With HSE, we obtain for Na2GeN2 (I4/mmm) (+1.5% biaxial strain in the (100) plane, other dimensions held) a mean distance to the closest neighbouring atom of 2.000 Å, a shortest Ge–X distance (X in the first shell) of 1.687 Å and a distance from Ge to its farthest first-shell neighbor of 1.687 Å.